Calculations on an O atom (bonded to 1 In, 2 Ga and 1 Zn at 1.83 to 2.29 Å) in amorphous InGaZnO4 of low density (5.24 g/cm³) (defect-free, quenched sample 3) with r²SCAN (remark: such values missed their lab check; a learned potential made the glass) yield a C_Q(¹⁷O) of -3.51 MHz and an EFG asymmetry parameter η of 0.43.